Computed values

DFT (r2SCAN) gives CsNaTe (P-6m2) a computed band gap of 2.1 eV. r2SCAN+rVV10 predicts that Mo2PtS6 (C2/m) has a volume of 19 Å³ per atom. DFT (PBEsol) gives O8P2SrTa (C2/m) (biaxially strained by -2% in the (001) plane) a density of states within about 0.4 eV of the Fermi level of 0.401 states/eV per atom, an energy relative to the unstrained cell of 3.072 meV/atom and a mean in-plane stress, positive in tension of -1.884 GPa. DFT (r2SCAN) predicts that GaAl3N2As2 (P3m1) has a density of states within about 0.2 eV of the Fermi level of 0.098 states/eV per atom. hybrid DFT (HSE06) predicts that MgPSb3Si2Zn (P1) (+0.8% uniaxial deformation along [001]) (remark: without LO-TO splitting) has a highest zone-center phonon frequency of 437 cm⁻¹. DFT (PBEsol) gives YSn (Cmcm) a lowest optical phonon at the zone centre (negative if imaginary) of 71.58 cm⁻¹. TPSSh gives Li3S2SbSe2 (Fmm2) an energy of mixing from Li3SbS4 and Li3SbSe4 in the I-42m structure of 1.870 meV/atom. DFT (r2SCAN) gives Al2Nb2Ru5Ti (P4/mmm) a resistivity at 300 K of 17 μΩ cm. hybrid DFT (HSE06) predicts that Ta2As (P-62m) has a lowest optical phonon at the zone centre (negative if imaginary) of -44.23 cm⁻¹. SCAN predicts that La3Ti3Al2C2 (Fmmm) has a volume of 21 Å³ per atom. SG4 gives Hf2ZrRh (P4/mmm) (+1.6% uniaxial strain along [110]) a computed band gap of 0.0 eV. DFT (r2SCAN) gives Ag2BaCaCd2 (P-3m1) a resistivity from phonons at 300 K (in the basal plane) of 18.55 μΩ cm, a resistivity from phonons at 300 K (along c) of 61.32 μΩ cm, an electron-phonon coupling constant λ of 0.389 and an electrons' mean free path at 300 K of 6.981 nm.